First-principles data

We ran hybrid DFT (HSE06) on CaFeN2 (I-42d) and found that its computed bandgap is 0.08 eV.

When W4Ge3 (P4/nmm) is calculated with DFT (r2SCAN), the formation enthalpy is 0.11 eV/atom.

We ran DFT (r2SCAN) on Ti15TaN16S8 (P3m1) and found that its calculated density is 4.72 g/cm³, its E_hull (compound itself excluded from the hull) is 33 meV/atom, its atomization energy per atom is 6.06 eV/atom and its D(E_F) is 0.10 per eV per atom.

When NiHf2O5 (P21/c) is calculated with r2SCAN+U, the maximum atomic magnetic moment μ_max is 1.63 μ_B, the saturation magnetization is 0.00 T and the min(E_non-FM) − E_FM is -64 meV per magnetic atom.